Computed values

reaction of adsorbed IrCl₃ with adsorbed H to give adsorbed IrCl₂ and HCl on silicon-terminated IrSi(011) (lattice constants b < a < c); rev-vdW-DF2 (remark: a lower path, on which other bonds change too, may exist); stretched Ir-Cl bond length in the TS geometry (bond breaking): 3.68 Å; d(Cl–H) at the transition state for the incipient bond: 1.49 Å; absolute value of the transition-state imaginary frequency, frozen slab: 335 cm⁻¹; net charge on the adsorbate at the saddle point (Bader partitioning): -1.25 e; ΔZPE‡ (forward): -0.10 eV